According to HSE03, rock-salt magnesium selenide in Fm-3m has a theoretical smallest direct gap of 3.366 eV. In the lab, MgSe (zincblende, F-43m) shows a band gap of 4.0 eV.